Computed values

We ran DFT (LDA) on Ru substituting for Si in 1T-SiTe2 (space group P-3m1) (1 in 9) (remark: doubtful: it includes the strain energy of another functional's geometry) and found that its substitutional energy is -0.64 eV.

We ran DFT-PBEsol on a neutral Te vacancy (site 2 of 3) in MgZn5S3Te3 (space group P3m1) (36-atom cell, from the pure elements) and found that its E_form is 2.60 eV.

When Pb at the Si position (Pb_Si) in Fe2Si (space group #164) (1 of 12 replaced) is calculated with PET-OMat-S (machine-learned potential), the substitutional energy is 4.41 eV.

We ran PET-MAD-S 1.6 (machine-learned potential) on Zr3Ti3Ge2Si (space group #189) and found that its C44 is 76.92 GPa, its polycrystalline Poisson's ratio ν (Hill average) is 0.260, its polycrystalline longitudinal elastic wave velocity v_l is 5.653 km/s, its isotropic aggregate V_S is 3.220 km/s and its θ_D from elastic constants is 405.3 K.

We ran PET-OMat-S (machine-learned potential) on Br at the Cl position (Br_Cl) (site 1 of 2) in CuGaCl2I2 (space group #1) (1 of 12 replaced) and found that its substitutional energy is 0.42 eV.

We ran SG4 on Bi at the Sb position (Bi_Sb) (8-fold site) in Nb2AlSb3 (space group #115) (1 of 24 replaced) and found that its DOS within ~0.4 eV of E_F is 0.283 states/eV per atom.

When an atomically thin sheet of ordered Zr0.5Ti0.5Te2 (space group #12) (1-layer slab) is calculated with rev-vdW-DF2 (remark: doubtful), the work function is 5.02 eV.

When neutral antisite Al on the Pt sublattice (Al_Pt) in YPt2Al (space group #166) (periodic cell with 32 atoms) is calculated with rev-vdW-DF2, the DOS within ~0.4 eV of E_F is 0.476 states/eV per atom.

When Sn substituting for Al in V3Al (space group Pm-3n) (1 in 8) is calculated with DFT-r2SCAN, the substitutional energy is 0.18 eV.

When a sheet of CaPS3 (space group C2/m) (1 layer) is calculated with rev-vdW-DF2, the enthalpy of formation is -1.09 eV/atom.

When HfTiSe3Te (space group #11) is calculated with DFT (LDA), the DOS within ~0.4 eV of E_F is 0.415 states/eV per atom.

We ran DFT-r2SCAN on Sc2HfIr3 (space group #123) and found that its DOS within ~0.2 eV of E_F is 0.318 states/eV per atom.